Simulation summary

Compound  Symmetry  System  Method  Remark  Result
γ-tellurium dioxide  -  -1.2% uniaxial strain parallel to [100]  r2SCAN meta-GGA  -  energy relative to the unstrained cell 0.430 meV/atom; uniaxial stress, positive in tension -0.713 GPa
Pb4SSe2Te  #160  ε_biax = +3% in the (11-20) plane  DFT (PBEsol)  -  energy relative to the unstrained cell 13.70 meV/atom; mean in-plane stress, positive in tension 2.159 GPa
Tl2ZrF6  #164  ε_biax = +3% in the (0001) plane  r2SCAN meta-GGA  -  energy relative to the unstrained cell 4.633 meV/atom; mean in-plane stress, positive in tension 1.387 GPa
chalcopyrite silver aluminum sulfide  -  ε_biax = +2.4% in the (110) plane  PET-OMat-S (machine-learned potential)  -  energy relative to the unstrained cell 7.713 meV/atom; mean in-plane stress, positive in tension 2.387 GPa
tetragonal BaO2  I4/mmm  +3.6% shear strain between [001] and [110]  DFT (PBEsol)  -  energy relative to the unstrained cell 2.013 meV/atom; shear stress 1.118 GPa
AcLaTl2Se2S2  P2/m  +2.25% shear strain between [010] and [100]  r2SCAN+SOC  -  energy relative to the unstrained cell 1.227 meV/atom; shear stress 0.547 GPa
zirconium germanate  #141  ε_biax = -0.5% in the (001) plane  optB88-vdW  -  energy relative to the unstrained cell 0.624 meV/atom; mean in-plane stress, positive in tension -1.688 GPa
CoPd3  #123  +2% equibiaxial strain in (001), other strain components zero  DFT (PBEsol)  doubtful  energy relative to the unstrained cell 14.04 meV/atom
InAl3Sb4  #156  ε_biax = +1% in the (11-20) plane  r2SCAN+D3(BJ)  -  energy relative to the unstrained cell 2.114 meV/atom; mean in-plane stress, positive in tension 1.106 GPa
tellurium disulfide  #166  +1.2% uniaxial strain parallel to [11-20]  PET-OMat-S+D3(BJ) (machine-learned potential)  -  energy relative to the unstrained cell 0.716 meV/atom; uniaxial stress, positive in tension 0.785 GPa
InGaSSe  #160  ε_biax = -3% in the (0001) plane  vdW-DF-cx  -  energy relative to the unstrained cell 14.22 meV/atom; mean in-plane stress, positive in tension -3.145 GPa
Pb3CdTe4  Pmmm  -1% biaxial strain in the (001) plane  PET-OMAD-S (machine-learned potential)  -  energy relative to the unstrained cell 1.547 meV/atom; mean in-plane stress, positive in tension -0.794 GPa
Cs2MgI2Cl2  #139  -0.75% uniaxial strain parallel to [100]  PET-MAD-S 1.6 (machine-learned potential)  -  energy relative to the unstrained cell 0.140 meV/atom; uniaxial stress, positive in tension -0.169 GPa
HgPtCl6  C2/m  -3% uniaxial strain along [001]  vdW-DF  -  energy relative to the unstrained cell 2.020 meV/atom; uniaxial stress, positive in tension -0.813 GPa
Ba3Ti2O7  #42  -2.25% [010] uniaxial strain, lateral dimensions fixed  r2SCAN meta-GGA  -  energy relative to the unstrained cell 5.135 meV/atom; uniaxial stress, positive in tension -5.330 GPa
Y2C3N6  #12  -4.5% equibiaxial strain in (001), other strain components zero  DFT (PBEsol)  -  energy relative to the unstrained cell 35.35 meV/atom; mean in-plane stress, positive in tension -11.12 GPa
Hf2GaN  #194  +1.5% uniaxial strain parallel to [1-100]  HISS  -  energy relative to the unstrained cell 2.956 meV/atom; uniaxial stress, positive in tension 4.088 GPa
wurtzite beryllium oxide  #186  ε_biax = +1% in the (10-10) plane  r2SCAN meta-GGA  -  energy relative to the unstrained cell 1.889 meV/atom; mean in-plane stress, positive in tension 4.939 GPa
MgMoN2  #194  +2% uniaxial strain parallel to [0001]  TM  -  energy relative to the unstrained cell 5.794 meV/atom; uniaxial stress, positive in tension 9.842 GPa
zinc-blende aluminum phosphide  -  ε_biax = -1.6% in the (111) plane  r2SCAN meta-GGA  -  energy relative to the unstrained cell 6.872 meV/atom; mean in-plane stress, positive in tension -3.414 GPa
alpha-cristobalite SiO2  P41212  +1% biaxial strain in the (001) plane, other dimensions held  MACE-MPA-0 (machine-learned potential)  -  energy relative to the unstrained cell 0.606 meV/atom; mean in-plane stress, positive in tension 0.640 GPa
Hg2ZnSeTe2  Imm2  -3.6% uniaxial strain along [100], other dimensions held  r2SCAN meta-GGA  -  energy relative to the unstrained cell 9.609 meV/atom; uniaxial stress, positive in tension -2.825 GPa
YbHgSn  #186  ε_biax = +2% in the (0001) plane  r2SCAN meta-GGA  -  energy relative to the unstrained cell 7.969 meV/atom; mean in-plane stress, positive in tension 2.403 GPa
tetragonal germanium dioxide  -  -1% uniaxial strain parallel to [110]  r2SCAN+D3(BJ)  -  energy relative to the unstrained cell 1.387 meV/atom; uniaxial stress, positive in tension -4.889 GPa
Si3Ge2Sn  I-4m2  -1.2% uniaxial strain along [001]  GFN1-xTB (tight binding)  -  energy relative to the unstrained cell 0.737 meV/atom; uniaxial stress, positive in tension -0.793 GPa
In5NP4  #160  +3% [0001] uniaxial strain, lateral dimensions fixed  DFT (PBEsol)  -  energy relative to the unstrained cell 8.725 meV/atom; uniaxial stress, positive in tension 3.954 GPa
zirconium disulfide  #186  +3.6% uniaxial strain parallel to [0001]  r2SCAN+D3(BJ)  -  energy relative to the unstrained cell 2.441 meV/atom; uniaxial stress, positive in tension 0.945 GPa
LaIrH6  #166  +2.4% equibiaxial strain in (11-20), other strain components zero  DFT (PBEsol)  -  energy relative to the unstrained cell 5.461 meV/atom; mean in-plane stress, positive in tension 3.855 GPa
stannite-type Cu2CdSnTe4  -  -1.6% uniaxial strain parallel to [001]  r2SCAN+rVV10  -  energy relative to the unstrained cell 0.829 meV/atom; uniaxial stress, positive in tension -0.548 GPa
Ge2SiN4  #74  ε_biax = -2.25% in the (001) plane  r2SCAN meta-GGA  -  energy relative to the unstrained cell 15.02 meV/atom; mean in-plane stress, positive in tension -11.88 GPa
aluminum nitride  #136  +1.5% uniaxial strain parallel to [110]  SCAN  -  energy relative to the unstrained cell 2.365 meV/atom; uniaxial stress, positive in tension 4.767 GPa
HfSnS2Se2  #8  -4.5% [001] uniaxial strain, lateral dimensions fixed  HSE06+D3(BJ)  -  energy relative to the unstrained cell 18.16 meV/atom; uniaxial stress, positive in tension -5.801 GPa